First-principles data

At the r²SCAN+U level, NiO<sub>6</sub>PuSr [C2/c, no. 15] (temperature: 600 K) shows a lattice thermal conductivity κ<sub>L</sub> of an individual 100 nm crystallite along the a axis of 2.3 W/m-K, a b-axis lattice thermal conductivity of a single 100 nm grain of 2.3 W/m-K and a c-axis lattice thermal conductivity of a single 100 nm grain of 1.4 W/m-K.

According to r²SCAN+rVV10, LaSe<sub>6</sub>Y<sub>3</sub> [P2<sub>1</sub>/m, no. 11] (temperature: 300 K) has a lattice thermal conductivity κ<sub>L</sub> of an individual 100 nm crystallite along the a axis of 1.4 W/m-K, a b-axis lattice thermal conductivity of a single 100 nm grain of 2.7 W/m-K and a c-axis lattice thermal conductivity of a single 100 nm grain of 1.7 W/m-K.

According to r²SCAN+U, La3Ni2O7 [Cmcm] (at 300 K) has a lattice thermal conductivity κ<sub>L</sub> of an individual 100 nm crystallite along the a axis of 1.4 W/m-K, a b-axis lattice thermal conductivity of a single 100 nm grain of 1.9 W/m-K and a c-axis lattice thermal conductivity of a single 100 nm grain of 2.3 W/m-K.

According to r²SCAN, Ag2Cr2SnS6 [C2/m] (at 300 K) has a lattice thermal conductivity κ<sub>L</sub> of an individual 100 nm crystallite along the a axis of 3.8 W/m-K, a b-axis lattice thermal conductivity of a single 100 nm grain of 3.3 W/m-K and a c-axis lattice thermal conductivity of a single 100 nm grain of 3.5 W/m-K.

At the r²SCAN level, w-boron monoarsenide (temperature: 300 K) shows a lattice thermal conductivity κ<sub>L</sub> of an individual 100 nm crystallite along the a axis of 100 W/m-K, a b-axis lattice thermal conductivity of a single 100 nm grain of 100 W/m-K and a c-axis lattice thermal conductivity of a single 100 nm grain of 94 W/m-K.

At the r²SCAN+U level, Ba<sub>3</sub>CoO<sub>9</sub>Sb<sub>2</sub> [P-3m1, no. 164] (temperature: 300 K) shows a lattice thermal conductivity κ<sub>L</sub> of an individual 100 nm crystallite along the a axis of 3.4 W/m-K, a b-axis lattice thermal conductivity of a single 100 nm grain of 3.4 W/m-K and a c-axis lattice thermal conductivity of a single 100 nm grain of 3.0 W/m-K.

At the r²SCAN level, Mg<sub>3</sub>O<sub>6</sub>Ru [R-3, no. 148] (temperature: 300 K) (remark: metallic, and in good metals electrons carry most of the heat; the lattice part leaves out scattering by electrons, so may be too high) shows a lattice thermal conductivity κ<sub>L</sub> of an individual 100 nm crystallite along the a axis of 2.8 W/m-K, a b-axis lattice thermal conductivity of a single 100 nm grain of 2.8 W/m-K and a c-axis lattice thermal conductivity of a single 100 nm grain of 2.5 W/m-K.

According to r²SCAN+rVV10, CsSe<sub>4</sub>Y [P4/nbm, no. 125] (temperature: 600 K) has a lattice thermal conductivity κ<sub>L</sub> of an individual 100 nm crystallite along the a axis of 0.88 W/m-K, a b-axis lattice thermal conductivity of a single 100 nm grain of 0.88 W/m-K and a c-axis lattice thermal conductivity of a single 100 nm grain of 0.40 W/m-K.

At the r²SCAN level, KLiYF<sub>5</sub> (potassium lithium yttrium fluoride) [P2<sub>1</sub>/c, no. 14] (temperature: 300 K) shows a lattice thermal conductivity κ<sub>L</sub> of an individual 100 nm crystallite along the a axis of 1.8 W/m-K, a b-axis lattice thermal conductivity of a single 100 nm grain of 1.4 W/m-K and a c-axis lattice thermal conductivity of a single 100 nm grain of 1.9 W/m-K.

According to r²SCAN, BaMnS<sub>6</sub>Si<sub>2</sub> [C2/c, no. 15] (temperature: 600 K) has a lattice thermal conductivity κ<sub>L</sub> of an individual 100 nm crystallite along the a axis of 0.68 W/m-K, a b-axis lattice thermal conductivity of a single 100 nm grain of 0.58 W/m-K and a c-axis lattice thermal conductivity of a single 100 nm grain of 1.0 W/m-K.

At the r²SCAN level, In2S3 [R-3] (at 300 K) shows a lattice thermal conductivity κ<sub>L</sub> of an individual 100 nm crystallite along the a axis of 1.5 W/m-K, a b-axis lattice thermal conductivity of a single 100 nm grain of 1.5 W/m-K and a c-axis lattice thermal conductivity of a single 100 nm grain of 1.2 W/m-K.

At the r²SCAN+U level, Cd<sub>2</sub>FeGeO<sub>4</sub> [P1, no. 1] (temperature: 300 K) shows a lattice thermal conductivity κ<sub>L</sub> of an individual 100 nm crystallite along the a axis of 1.2 W/m-K, a b-axis lattice thermal conductivity of a single 100 nm grain of 1.1 W/m-K and a c-axis lattice thermal conductivity of a single 100 nm grain of 1.1 W/m-K.

According to r²SCAN, La3CuSnS7 [P63] (at 600 K) has a lattice thermal conductivity κ<sub>L</sub> of an individual 100 nm crystallite along the a axis of 0.77 W/m-K, a b-axis lattice thermal conductivity of a single 100 nm grain of 0.77 W/m-K and a c-axis lattice thermal conductivity of a single 100 nm grain of 0.86 W/m-K.

At the r²SCAN level, SrSnIrO6 [P-31c] (at 600 K) shows a lattice thermal conductivity κ<sub>L</sub> of an individual 100 nm crystallite along the a axis of 2.6 W/m-K, a b-axis lattice thermal conductivity of a single 100 nm grain of 2.6 W/m-K and a c-axis lattice thermal conductivity of a single 100 nm grain of 1.4 W/m-K.

According to r²SCAN+U, B<sub>2</sub>Ba<sub>2</sub>MnO<sub>6</sub> [R-3m, no. 166] (temperature: 300 K) has a lattice thermal conductivity κ<sub>L</sub> of an individual 100 nm crystallite along the a axis of 1.6 W/m-K, a b-axis lattice thermal conductivity of a single 100 nm grain of 1.6 W/m-K and a c-axis lattice thermal conductivity of a single 100 nm grain of 0.95 W/m-K.

According to r²SCAN, CuTaO3F [P-1] (at 300 K) has a lattice thermal conductivity κ<sub>L</sub> of an individual 100 nm crystallite along the a axis of 6.6 W/m-K, a b-axis lattice thermal conductivity of a single 100 nm grain of 3.9 W/m-K and a c-axis lattice thermal conductivity of a single 100 nm grain of 5.5 W/m-K.

According to r²SCAN+rVV10, S<sub>8</sub>Sb<sub>3</sub>Ti [R-3m, no. 166] (temperature: 300 K) (remark: metallic, and in good metals electrons carry most of the heat; the lattice part leaves out scattering by electrons, so may be too high) has a lattice thermal conductivity κ<sub>L</sub> of an individual 100 nm crystallite along the a axis of 4.3 W/m-K, a b-axis lattice thermal conductivity of a single 100 nm grain of 4.3 W/m-K and a c-axis lattice thermal conductivity of a single 100 nm grain of 0.85 W/m-K.

At the r²SCAN+U level, CrGaO<sub>6</sub>Sn [P4<sub>2</sub>nm, no. 102] (temperature: 600 K) shows a lattice thermal conductivity κ<sub>L</sub> of an individual 100 nm crystallite along the a axis of 3.0 W/m-K, a b-axis lattice thermal conductivity of a single 100 nm grain of 3.0 W/m-K and a c-axis lattice thermal conductivity of a single 100 nm grain of 2.9 W/m-K.

According to r²SCAN, PbCl2-type thorium disulphide [Pnma, no. 62] (temperature: 300 K) has a lattice thermal conductivity κ<sub>L</sub> of an individual 100 nm crystallite along the a axis of 1.9 W/m-K, a b-axis lattice thermal conductivity of a single 100 nm grain of 2.1 W/m-K and a c-axis lattice thermal conductivity of a single 100 nm grain of 1.6 W/m-K.

According to r²SCAN, AgMgRhF6 [P-31c] (at 300 K) has a lattice thermal conductivity κ<sub>L</sub> of an individual 100 nm crystallite along the a axis of 2.3 W/m-K, a b-axis lattice thermal conductivity of a single 100 nm grain of 2.3 W/m-K and a c-axis lattice thermal conductivity of a single 100 nm grain of 0.95 W/m-K.

At the r²SCAN+rVV10 level, LiRbSe [P4/nmm, no. 129] (temperature: 300 K) shows a lattice thermal conductivity κ<sub>L</sub> of an individual 100 nm crystallite along the a axis of 2.2 W/m-K, a b-axis lattice thermal conductivity of a single 100 nm grain of 2.2 W/m-K and a c-axis lattice thermal conductivity of a single 100 nm grain of 1.0 W/m-K.

At the r²SCAN+U level, sarcopside iron(II) orthophosphate [P2<sub>1</sub>/c, no. 14] (temperature: 300 K) shows a lattice thermal conductivity κ<sub>L</sub> of an individual 100 nm crystallite along the a axis of 3.3 W/m-K, a b-axis lattice thermal conductivity of a single 100 nm grain of 3.8 W/m-K and a c-axis lattice thermal conductivity of a single 100 nm grain of 3.0 W/m-K.

According to r²SCAN+rVV10, Ga<sub>2</sub>S<sub>2</sub>Se [I4<sub>1</sub>md, no. 109] (temperature: 600 K) has a lattice thermal conductivity κ<sub>L</sub> of an individual 100 nm crystallite along the a axis of 1.3 W/m-K, a b-axis lattice thermal conductivity of a single 100 nm grain of 1.3 W/m-K and a c-axis lattice thermal conductivity of a single 100 nm grain of 1.0 W/m-K.

At the r²SCAN level, Cs<sub>2</sub>Mo<sub>3</sub>O<sub>12</sub>Se [P6<sub>3</sub>, no. 173] (temperature: 300 K) shows a lattice thermal conductivity κ<sub>L</sub> of an individual 100 nm crystallite along the a axis of 1.2 W/m-K, a b-axis lattice thermal conductivity of a single 100 nm grain of 1.2 W/m-K and a c-axis lattice thermal conductivity of a single 100 nm grain of 0.50 W/m-K.